Simulation summary

Compound, Space group, System, Theory, Remark, Energy relative to its best terrace site [eV]
cubic Cu, Fm-3m, "S adatom on the (111) surface, surface: vicinal (332) (unreconstructed), step: B (close-packed, triangular microfacet), terrace width: 11.7 Å, coverage: 1 S/7.6 Å of step, site: mid-terrace hcp hollow, coordination: 3 Cu_terrace", RPBE on rescaled PBEsol geometries, not checked against measurements, 0.03
cubic Ag, Fm-3m, "Cl adatom on the (111) surface, step adsorption of Cl on unreconstructed Ag(557), A steps ({100} microfacets), 14.1 Å wide terraces, 1 Cl per 8.6 Å of step, binding to 2 Ag in the edge row", DFT (PBEsol), not checked against measurements, -0.15